DFT results

Formula, Space group, Case, Functional, Remark, Result
orthorhombic VZnO3, Cmcm, -, LDA, -, magnetic moment 0.20 μB/atom
triclinic Al6B2N2As5P, P1, -, r2SCAN, -, formation energy -0.40 eV/atom
rhombohedral RuLaBa2O6, R-3, "Ta replacing Ba, 1/6 substitution", vdW-DF2, doubtful: it includes the strain energy of another functional's geometry, substitution energy 0.60 eV
tetragonal AuAgCs10O4Te2, I4/mmm, -, PBE0, doubtful: it includes the strain energy of another functional's geometry, energy of mixing from Cs5AgO2Te and Cs5AuO2Te in the P4/mmm structure 0.171 meV/atom
tetragonal AlAgRuTi, I-4m2, "neutral antisite Ru on the Ag sublattice, 36-atom supercell", r2SCAN+SOC, -, density of states within about 0.4 eV of the Fermi level 0.507 states/eV per atom
Y2TaNbN4O2, C2, -, LDA, -, volume 12.0 Å³/atom
InGaP2, Pmc21, "(110) surface, 10.3 Å film", MGGAC, -, electron affinity 3.69 eV
monoclinic Ca6S5, C2/m, "Sb replacing S (site 3 of 3), 1/15 substitution", PBEsol, -, substitution energy 2.94 eV
Ti5Mn4Fe, P4/mmm, "(101) surface, 11.5 Å film", r2SCAN, doubtful, magnetic moment 0.58 μB/atom
(11-20) rhombohedral Zn3Mg2Se2Te3 surface, R3m, 8.5 Å slab, PBEsol, -, electron affinity 3.60 eV
orthorhombic HgRh2Pd2La, Imm2, -, PBEsol, -, volume 17.8 Å³/atom
Co6Hf2ZrSi6, C2/m, "neutral Hf vacancy, 30-atom cell, from the pure elements", PET-OMat-S (machine-learned potential), -, formation energy 3.80 eV
rhombohedral Fe5Cr3Mn3Si5, R3m, -, PBEsol, doubtful, formation energy -0.38 eV/atom
RhAs, Pnma, -, WC, -, density of states within about 0.2 eV of the Fermi level 0.493 states/eV per atom
rhombohedral Ni4PdPt2, R3m, -, PET-OMat-S (machine-learned potential), -, elastic constant C44 62.71 GPa; Poisson's ratio (Hill average) 0.331; longitudinal speed of sound in a polycrystal 4.823 km/s; transverse speed of sound in a polycrystal 2.426 km/s; elastic Debye temperature 343.5 K
(1 1 0) tetragonal FeTi4 surface, I4/m, 15.0 Å slab, r2SCAN, -, mean distance to the nearest neighbour 2.518 Å; distance between the film's outermost nuclei 13.42 Å; shortest distance between two atoms 2.390 Å
tetragonal Sn3Mg, I4/mmm, "neutral missing Mg atom, 32-atom supercell, Mg-rich conditions", PBEsol, doubtful, formation energy 0.61 eV
rhombohedral InSc3Y4N8, R3m, "neutral missing N atom (site 5 of 8), 48-atom supercell, elemental reference states", HSE06, doubtful: it includes the strain energy of another functional's geometry, formation energy 3.62 eV
trigonal SnTi2O6, P-31m, -, WC, -, electron effective mass 0.77 m_e
hexagonal ZnZr6Sb2, P-62m, -, r2SCAN, -, lattice constant a 7.697 Å; lattice constant c 3.851 Å; density 7.196 g/cm³; mean distance to the nearest neighbour 2.865 Å; shortest distance between two atoms 2.687 Å
(1 0 0) tetragonal FeScC2 surface, P4/nmm, 8.3 Å slab, r2SCAN+rVV10, doubtful: it includes the strain energy of another functional's geometry, surface energy 2.20 J/m2
In3Sn, Pm-3m, "neutral In vacancy, 32-atom cell, In-rich", r2SCAN, doubtful, formation energy 0.13 eV
tetragonal PtPdFe4B4, P4/m, -, rMS-RPBEl, -, magnetic moment 0.89 μB/atom
Sr2Pd4InAs3, C222, "Ca substituting for Sr, 1 in 6", PBEsol, -, substitution energy 0.16 eV